Simulation summary

- MgZn4Se4Te (space group Imm2), (010) surface, 8.2 Å film: r2SCAN+D3(BJ)-ATM theoretical smallest direct gap 2.139 eV
- SnI2O6F2 (space group P21, #4), freestanding sheet, 2-layer slab: r2SCAN+D3(BJ) (remark: doubtful) electron affinity 3.6 eV
- Mo2WVSe5Te3 (space group Pm): LAK density of states within about 0.4 eV of the Fermi level 0.385 states/eV per atom
- Y8PTe4Se3 (space group R-3m, #166), neutral helium in an interstitial position (He_i), 32-atom host supercell, chemical potentials taken from the elemental phases: optPBE-vdW (remark: doubtful: it includes the strain energy of another functional's geometry) formation energy 1.7 eV
- Zn5S3Se2 (space group Imm2), (100) surface, 7.7 Å film: MACE-MPA-0 (machine-learned potential) surface energy 0.4 J/m²
- Ta2NbMoCo12 (space group C2, #5), neutral tantalum vacancy (VTa), 32-atom host supercell, chemical potentials taken from the elemental phases: HSE (remark: doubtful: it includes the strain energy of another functional's geometry) formation energy -5.9 eV
- ZrSc15Pt8Zn4 (space group R3m, #160): HSE density of states within about 0.4 eV of the Fermi level 0.509 states/eV per atom
- ScTa2Fe9 (space group C2/m, #12), niobium atom occupying a tantalum lattice site (NbTa), site fraction 1/6: HSE density of states within about 0.4 eV of the Fermi level 0.431 states/eV per atom, spin polarisation near the Fermi level -0.97 %, net spin moment of the cell 62.18 μB, largest spin moment on one atom 3.003 μB
- Pd2Te3, (10-10)-oriented slab, around 11 angstroms thick, outermost tellurium swapped out for selenium: optPBE-vdW density of states within about 0.2 eV of the Fermi level 0.396 states/eV per atom
- ordered Na0.5Li0.5SnBr3 (space group R3, #146): LC-ωPBE theoretical widest gap near the Fermi level 7.319 eV, theoretical gap between filled and empty levels 7.319 eV
- Al2B3N5 (space group Imm2), Ga substituting for B (site 2 of 2), 16.7% Ga: optB88-vdW theoretical widest gap near the Fermi level 3.245 eV, theoretical gap between filled and empty levels 3.245 eV
- PdNiGeSi (space group Pmc21, #26): PET-OMat-S (machine-learned potential) volume 14 Å³ per atom
- Zr2N2Se (space group P63/mmc, #194), silicon atom occupying a nitrogen lattice site (SiN), site fraction 1/16: r2SCAN+D3(BJ)-ATM substitution energy 6.8 eV
- Ti17PbO18 (space group R3m): r2SCAN+SOC density of states within about 0.4 eV of the Fermi level 0.209 states/eV per atom
- CoAl5 (space group P-3m1, #164), (10-10) surface plane, 12.1 Å thick: PBEsol+SOC density of states within about 0.2 eV of the Fermi level 0.594 states/eV per atom, largest spin moment on one atom 0.709 μB, largest orbital moment on one atom, in size 0.054 μB
- InSb5Te9 (space group P3m1, #156), neutral tellurium vacancy (VTe) (site 5 of 9), 45-atom host supercell, chemical potentials taken from the elemental phases: rVV10 formation energy 1.5 eV
- ordered Sn0.4Si0.2Ge0.4 (space group Cm, #8), phosphorus atom occupying a germanium lattice site (PGe) (next to 1 Ge, 1 Si and 2 Sn), x_P = 6.25%: rev-vdW-DF2 density of states within about 0.4 eV of the Fermi level 0.167 states/eV per atom
- AuCuIn (space group I4mm, #107): DFT-LDA (remark: doubtful: it includes the strain energy of another functional's geometry) formation energy -0.1 eV per atom
- SrMgC2O6 (space group R-3, #148): r²SCAN lattice constant a 4.912 Å, lattice constant c 16.45 Å
- Mo2CSi (space group P-6m2, #187), neutral hydrogen in an interstitial position (H_i), 36-atom host supercell, chemical potentials taken from the elemental phases: DFT-LDA (remark: doubtful: it includes the strain energy of another functional's geometry) formation energy -0.1 eV
- BaPb2C2O6F2 (space group R-3m), sheet, 2 layers: rVV10 electron affinity 1.6 eV
- Pt2CuZn (space group P4/mmm, #123), lithium atom occupying a copper lattice site (LiCu), site fraction 1/8: r²SCAN density of states within about 0.4 eV of the Fermi level 0.470 states/eV per atom
- ordered Rb0.5Li0.5Cl (space group P4/nmm, #129), (100) surface plane, 9.4 Å thick: HSE surface energy 0.2 J/m²
- Sr3Zr2RuO9 (space group P4/mmm, #123), yttrium atom occupying a strontium lattice site (YSr) (site 1 of 2), site fraction 1/6: HSE substitution energy -0.5 eV
- LaGaAl3 (space group I4mm, #107), neutral aluminum vacancy (VAl) (5-fold site), 45-atom host supercell, chemical potentials taken from the elemental phases: GGA-PBEsol formation energy 0.5 eV
- ordered BaLaSb0.5As0.5 (space group Cmcm, #63): vdW-DF3-opt2 formation energy -0.9 eV per atom
- MgHf12Al3 (space group P4/mmm, #123), neutral hydrogen in an interstitial position (H_i), supercell size: 32 atoms: r²SCAN largest shift of a host atom 0.019 Å
- Ba6AgN (space group R-3, #148), neutral carbon in an interstitial position (C_i), supercell size: 32 atoms: r2SCAN+SOC density of states within about 0.4 eV of the Fermi level 1.060 states/eV per atom
- Hf5TaRu6 (space group Immm, #71), (001) surface plane, 6.8 Å thick: r2SCAN+SOC theoretical band gap 0.0 eV
- Ca4MgTe3S2 (space group Imm2, #44): GGA-PBEsol formation energy -1.6 eV per atom
- GaAl3As2Sb2 (space group P3m1), (11-20) surface, 10.4 Å film: HSE surface energy 0.5 J/m²
- Pt5InGe (space group P4/mmm, #123), copper atom occupying a platinum lattice site (CuPt) (12-fold site), site fraction 1/20: GGA-PBEsol substitution energy -0.1 eV